Simulation summary

amorphous HfO2-ZrO2-TiO2-Al2O3 (28.1 mol% ZrO2, 25.8 mol% TiO2 and 12.4 mol% Al2O3, balance HfO2) was studied in r2SCAN+rVV10 (remark: a learned potential made the glass), where its dielectric constant (electronic part) equals 4.35 and its static relative permittivity equals 19.5.